Calculated properties

I<sub>3</sub>Rb<sub>2</sub>Tl (space group Immm), +0.75% (001) biaxial strain by HSE06 → volume per atom 49.7 Å³ per atom